Calculated properties

Calculations on ordered Zr0.4Ti0.6N [No. 139] with RPBE yield a N(E) within ~0.2 eV of EF of 0.449 states/eV per atom.
With DFT-PBE, we obtain for ordered Ga0.5Al0.5N [No. 156] (+1% uniaxial strain parallel to [0001]) a theoretical VBM–CBM gap of 2.8 eV.
With DFT-PBEsol, we obtain for Ba3IrMn2O9 [R3m] (-4.5% biaxial strain in the (0001) plane, other dimensions held) a theoretical VBM–CBM gap of 0.0 eV.
Calculations on CeLaOs4 [No. 216] with DFT-PBEsol yield a ρ of 15.77 g/cc, a mean NN distance of 2.838 Å, a cell length a of 7.595 Å and a ⟨d⟩ from the Os site to its 6 NNs of 2.685 Å.